Simulation summary

Within MN12-SX, PdNa2Br6 (R-3) (lattice fixed to that of Na2PdCl6) is found to have a theoretical Eg of 1.6 eV.
SiH4 (I-43m) (at 1 GPa) was studied in rVV10, where its harmonic mean of the directional hole effective masses equals 1.020 m₀.